Computed values

compound	symmetry	system	functional	result
Ta<sub>3</sub>WMo<sub>2</sub>	P4/mmm	-	PBEsol	formation energy -0.16 eV/atom
Ag<sub>3</sub>Sn	-	thin film exposing the (100) face, ~9 Å slab cut parallel to the {11-20} planes of the hexagonal parent structure	HSE06	work function 4.20 eV
Pb<sub>7</sub>S<sub>3</sub>Se<sub>3</sub>Te	P1	bismuth replacing lead (Bi<sub>Pb</sub>) (site 2 of 7), 1 out of 14	r2SCAN	lattice constant a 4.370 Å; lattice constant b 9.700 Å; lattice constant c 10.65 Å; mean distance from the doped site to its 6 nearest neighbours 2.965 Å; change in volume per atom -0.065 %
Sr<sub>2</sub>PtSn<sub>6</sub>	P-3m1	(0001) surface, thickness t = 6.0 Å	r2SCAN	surface energy 0.59 J/m2